Calculated properties

OH-terminated SiO₂(101) (α-cristobalite, single silanols, 4.9 OH nm⁻²), etch step (*O)2GeF2 + HF(g) → (*O)GeF3 + *OH (HF breaking the Ge-O back bond; once the site has reacted with 1 HF; Ge in place of the reacting Si atom), 1.63 nm² slab model by HSE06-D3(BJ)//r2SCAN+rVV10 with a ωB97M-V cluster correction (remark: r2SCAN+rVV10 missed its lab check on barriers) => forward barrier from the adsorbed state 0.95 eV, ΔE‡ measured from the separated reactants 0.35 eV, reverse activation energy 0.57 eV
NH₂/NH-terminated amorphous Si₃N₄ (4.3 NH₂/nm², 4.3 NH/nm²), reaction C5H9O2* + H2O → tBuCOOH + OH* at a full inhibitor layer of pivalic acid (bound by tBuCOOH + NH2* → C5H9O2* + NH3; 3.4 per nm²), slab cell with a surface area of 1.16 nm² by HSE06-D3(BJ)//r2SCAN+rVV10 (remark: r2SCAN+rVV10 missed its lab check on layers' densities and losses; a higher saddle may lie on the way; its edge-sharing tetrahedra may be unusually reactive; one patch of a glass that a learned potential made; the slab has a lower form) => activation energy Ea referenced to the adsorbed state 1.08 eV, transition-state energy referenced to the reactants at infinite separation 0.75 eV
hydroxylated α-Al2O3(0001), with 15.3 bridging OH per nm², reaction (O)2Al(OiPr)* + H2O → (O)2Al(OH)* + iPrOH (co-reactant's ligand exchange; following O-H* + AlMe2(OiPr) → O-AlMe(OiPr)* + CH4 and then O-H* + O-AlMe(OiPr)* → (O)2Al(OiPr)* + CH4; the grafted Al is bonded to one Al, two O and one OH of the surface), 1.37 nm² cell by RPBE//r2SCAN+rVV10 (remark: r2SCAN+rVV10 missed its lab check on barriers) => Ea (relative to the adsorbed state) 0.53 eV, apparent barrier referenced to separated reactants 0.30 eV, barrier for the back reaction of the adsorbed products 0.29 eV, effective energy barrier including the desorption step (largest climb from any state to any later state) 0.53 eV
Si(100)-(2×1), with one H on each dimer atom, etch step (*Si)2(*SiH)Si(CH3) + HCl(g) → (*Si)2SiCl(CH3) + *SiH2 (HCl breaking the Si-Si dimer bond), 1.18 nm² cell by r2SCAN+rVV10 (remark: this method missed its lab check on barriers) => forward barrier from the adsorbed state 1.21 eV, ΔE‡ measured from the separated reactants 1.05 eV, reverse activation energy 1.74 eV, overall activation energy (maximum energy increase from any state to any subsequent state) 1.21 eV